When a (010)-oriented Ga2GeO4 surface (Ama2, no. 40) (2 Ga termination above 3 O, from the bulk band edges) is calculated with DFT (r2SCAN), the ionization energy is 6.4 eV. When a (11-20)-oriented Mn3WO6 surface (R-3, no. 148) (a half layer of Mn termination above 2 O, from the bulk band edges) is calculated with r2SCAN+U, the ionization energy is 4.3 eV. When a (010)-oriented LiH2AsO4 surface (Pna2_1, no. 33) (Li termination above 2 O, from the bulk band edges) is calculated with DFT (r2SCAN), the ionization energy is 8.0 eV. We ran r2SCAN+U on the (11-1) surface of MnO(SO4) (C2/c) (ending in O over O and O, from the bulk band edges) and found that its ionization energy is 8.5 eV. We ran hybrid DFT (HSE06) on the (111) surface of TeSe2 (C2/m) (ending in half a plane of TeSe2 over TeSe2, from the bulk band edges) and found that its ionization energy is 5.2 eV. When a (011)-oriented NaGe3P3 surface (Pmc2_1, no. 26) (Na termination above P, from the bulk band edges) is calculated with DFT (r2SCAN), the ionization energy is 4.6 eV. We ran DFT (r2SCAN) on the (11-20) surface of Nd(ClO4)3 (P63/m) (ending in O over 2 O, half a plane of Cl2O2, 2 O, Cl, 2 O and Cl, from the bulk band edges) (remark: 4f levels left out) and found that its ionization energy is 9.3 eV. We ran hybrid DFT (HSE06) on a (110)-oriented HfSnO4 surface (Cmmm, no. 65) (O termination above Sn, from the bulk band edges) and found that its ionization energy is 9.2 eV. When the (100) surface of alpha'-Sr2SiO4 (Pnma) (ending in Sr over O, 2 O, Si and Sr2O2, from the bulk band edges) is calculated with hybrid DFT (HSE06), the ionization energy is 6.3 eV. When TiO2 (anatase, I41/amd) is measured, the ionisation energy is 7.3 eV (valence band maximum relative to vacuum). We ran DFT (r2SCAN) on the (021) surface of brookite TiO2 (Pbca) (ending in 2 O over Ti2O, from the bulk band edges) and found that its ionization energy is 7.7 eV. When a (001)-oriented Sr2ZrTiO6 surface (I4/m, no. 87) (Sr2O2 termination above ZrTiO4, from the bulk band edges) is calculated with DFT (r2SCAN), the ionization energy is 4.0 eV. When a (01-18)-oriented HgCdSeS surface (R3m, no. 160) (CdS (out of HgCdSeS) termination above HgCdSeS, from the bulk band edges) is calculated with hybrid DFT (HSE06), the ionization energy is 6.1 eV. When a (010)-oriented Mg3Se2S surface (Cc, no. 9) (Mg2SeS termination above Mg2SeS, from the bulk band edges) is calculated with r2SCAN+rVV10, the ionization energy is 6.6 eV. When the (100) surface of Tl2CO3 (C2/m) (ending in Tl over Tl and CO3, from the bulk band edges) is calculated with hybrid DFT (HSE06), the ionization energy is 5.7 eV. When the (100) surface of Ca4BiPO (I4mm) (ending in Ca4BiPO over Ca4BiPO, from the bulk band edges) is calculated with hybrid DFT (HSE06), the ionization energy is 3.8 eV. When a (110)-oriented Sr2Ta2O7 surface (Cmcm, no. 63) (a half layer of O termination above Ta, 2 O, Ta, 2 O and Sr, from the bulk band edges) is calculated with hybrid DFT (HSE06), the ionization energy is 6.8 eV. When a (112)-oriented Mg2ZnMoN4 surface (I-42m, no. 121) (3 N termination above Mg2ZnMo, from the bulk band edges) is calculated with DFT (r2SCAN), the ionization energy is 6.4 eV. When a (011)-oriented CsSmZnTe3 surface (Cmcm, no. 63) (Zn termination above 2 Te, from the bulk band edges) is calculated with hybrid DFT (HSE06) (remark: 4f levels left out), the ionization energy is 5.2 eV. We ran r2SCAN+U on a (110)-oriented columbite-type NiV2O6 surface (O termination above O and NiV, from the bulk band edges) and found that its ionization energy is 8.3 eV. We ran DFT (r2SCAN) on a (10-14)-oriented CaGa2As2O7 surface (R32, no. 155) (O termination above Ga, O and O, from the bulk band edges) and found that its ionization energy is 6.3 eV. We ran r2SCAN+rVV10 on a (100)-oriented C3H6KO7P surface (P2_12_12_1, no. 19) (KHO (out of KHO2) termination above HO, HO (out of HC2O), a half layer of O, P, 2 C (out of HC2O), O, H, O (out of KHO2) and H2C, from the bulk band edges) and found that its ionization energy is 5.6 eV. We ran DFT (r2SCAN) on the (001) surface of Bi4Ru2O11 (P-1) (ending in half a plane of O over O, from the bulk band edges) and found that its ionization energy is 5.7 eV. When a (11-23)-oriented TbFe3(BO3)4 surface (R32, no. 155) (O (out of BO) termination above a half layer of B, Tb, O (out of 3 O), O, O, a half layer of Fe, BO, 2 O, a half layer of O and Fe, from the bulk band edges) is calculated with r2SCAN+U (remark: 4f levels left out), the ionization energy is 7.1 eV. We ran DFT (r2SCAN) on a (01-12)-oriented LuCuO2 surface (R-3m, no. 166) (O termination above LuCu, from the bulk band edges) and found that its ionization energy is 4.9 eV. When a (110)-oriented FeHfSbO6 surface (P4_2nm, no. 102) (3 O termination above Fe2Hf2Sb2O6, from the bulk band edges) is calculated with hybrid DFT (HSE06), the ionization energy is 8.8 eV. When a (0001)-oriented GaRhO3 surface (R-3, no. 148) (Ga termination above 3 O, from the bulk band edges) is calculated with DFT (r2SCAN), the ionization energy is 5.7 eV. When a (100)-oriented TeSeO4 surface (Cc, no. 9) (O termination above TeSeO2, from the bulk band edges) is calculated with hybrid DFT (HSE06), the ionization energy is 7.7 eV. When a (100)-oriented Y4N2Te3 surface (P2_1/c, no. 14) (Te termination above Te and Y, from the bulk band edges) is calculated with hybrid DFT (HSE06), the ionization energy is 5.3 eV. We ran r2SCAN+rVV10 on a (001)-oriented Ba2HgS3 surface (Pnma, no. 62) (Hg termination above S, from the bulk band edges) and found that its ionization energy is 5.8 eV. We ran r2SCAN+U on the (10-10) surface of MnInO3 (P63/mmc) (ending in MnO2 over In2O2, from the bulk band edges) and found that its ionization energy is 4.9 eV. We ran DFT (r2SCAN) on a (010)-oriented Ba4In6O13 surface (Iba2, no. 45) (InO termination above O, from the bulk band edges) and found that its ionization energy is 5.3 eV. When a (110)-oriented ZnBeSe2 surface (Pna2_1, no. 33) (BeSe termination above BeSe, from the bulk band edges) is calculated with hybrid DFT (HSE06), the ionization energy is 6.4 eV.